{"formula": "CaAl2Si2-type BaMg2As2", "xc": "r2SCAN", "smallest principal value of the conduction-band effective mass tensor [m_0]": 0.30, "largest principal value of the conduction-band effective mass tensor [m_0]": 1.59, "vertical energy gap from the conduction band edge to the next band up [eV]": 2.47, "minimum energy separation to the next conduction band for states near the CBM [eV]": 1.68, "energy separation between the CBM and the opposite-spin conduction band edge [eV]": 0.00, "smallest principal effective mass of holes [m_0]": 0.55}
{"formula": "Li5TaO5", "sg": "C2/m, monoclinic", "xc": "r2SCAN", "smallest principal value of the conduction-band effective mass tensor [m_0]": 0.56, "largest principal value of the conduction-band effective mass tensor [m_0]": 6.18, "vertical energy gap from the conduction band edge to the next band up [eV]": 0.34, "minimum energy separation to the next conduction band for states near the CBM [eV]": 0.04, "energy separation between the CBM and the opposite-spin conduction band edge [eV]": 0.00, "smallest principal effective mass of holes [m_0]": 1.40}
{"formula": "n = 3 Ruddlesden–Popper Sr4Ti3O10", "xc": "r2SCAN", "smallest principal value of the conduction-band effective mass tensor [m_0]": 0.45, "vertical energy gap from the conduction band edge to the next band up [eV]": 0.02, "minimum energy separation to the next conduction band for states near the CBM [eV]": 0.01, "energy separation between the CBM and the opposite-spin conduction band edge [eV]": 0.00, "smallest principal effective mass of holes [m_0]": 1.91, "hole effective mass in the heaviest direction [m_0]": 7.05}
{"formula": "Cs16Ag8LaSc7Br48", "sg": "Fm-3m, cubic", "xc": "r2SCAN", "smallest principal value of the conduction-band effective mass tensor [m_0]": 14.61, "largest principal value of the conduction-band effective mass tensor [m_0]": 14.61, "vertical energy gap from the conduction band edge to the next band up [eV]": 0.00, "minimum energy separation to the next conduction band for states near the CBM [eV]": 0.00, "energy separation between the CBM and the opposite-spin conduction band edge [eV]": 0.00, "smallest principal effective mass of holes [m_0]": 0.94}
{"formula": "chalcopyrite zinc germanium phosphide", "sg": "I-42d, tetragonal", "measured": "hole mass 0.5 m_e (chalcopyrite)", "xc": "r2SCAN", "smallest principal value of the conduction-band effective mass tensor [m_0]": 0.32, "largest principal value of the conduction-band effective mass tensor [m_0]": 0.48, "vertical energy gap from the conduction band edge to the next band up [eV]": 0.36, "minimum energy separation to the next conduction band for states near the CBM [eV]": 0.00, "energy separation between the CBM and the opposite-spin conduction band edge [eV]": 0.00, "smallest principal effective mass of holes [m_0]": 0.37}